Calculated properties

Q: What does rev-vdW-DF2 give for the reaction Si3H8* → SiH3SiHSiH3* + H* on Si-terminated Mo3Si(110) precovered with 3.0 CO per nm² (1.35 nm² cell)?
A: The silicon-hydrogen distance in the activated complex (bond being broken) is 2.11 angstrom, the absolute value of the transition-state imaginary frequency, frozen slab is 439 cm-1, the q_Bader(ads) at the TS is -0.46 e and the ZPE difference between transition state and initial state is -0.06 eV.

Task: estimate the DFT (r2SCAN) result for an O atom (neighbours Ga at 1.84 Å (which has 4 O), Ga at 1.88 Å (4 O), Ga at 1.92 Å (5 O); 1.85 Å from the defect) at an O vacancy (charge +2; the missing O was bonded to 2 Ga and 1 Zn; nearest metals Ga at 1.9 Å, Ga at 2.2 Å, Zn at 2.5 Å, Ga at 3.4 Å and Ga at 3.5 Å) in amorphous ternary oxide containing gallium and zinc in a mole ratio of 2 to 1 (remark: not checked against measurements; a learned potential made the glass; without the cell's charged background, about 0.2 eV higher per unit of positive charge; with the core hole its sign may differ).
Answer: initial-state O 1s binding energy relative to the average for oxygen in the defect-free film 1.13 eV and initial-state ΔBE(O 1s) vs. the same atom without the defect 1.15 eV